DFT results

crystal, space group, system, method, remark, result
PbSe2Zn, R-3m, -, revPBE+D3(BJ), -, average volume per atom 23.0 Å3/atom
O6Pb2TiZr, Cm, -, r2SCAN, without LO-TO splitting, highest Γ-point phonon frequency 718 cm^-1
Mo2SSe7W2, P3m1, "(0001) biaxial strain, ε = -0.8%", PBE0@PBE, -, calculated electronic band gap 1.70 eV
Ca2Ge4HfMg2Sc, Amm2, "(001) biaxial strain, ε = -0.8%", PBEsol, -, maximum first-shell bond length around germanium 3.012 angstrom; strain perpendicular to the (001) plane 0.379 %
MoSSe, P-6m2, -, GFN1-xTB (tight binding), doubtful: it relaxed to a cell whose proportions differ from the given one's by over 8%, average volume per atom 19.0 Å3/atom
Al3La2O9Y, Cmmm, "(001) biaxial strain, ε = +1.2%", PBE, -, average volume per atom 11.0 Å3/atom
ordered Sn0.3Ge0.4Si0.3, Cm, -, HSEsol, -, calculated minimum direct band gap 0.761 eV
Al3As2InP2, R3m, -, PBEsol, -, harmonic mean of the directional hole effective masses 0.261 m_e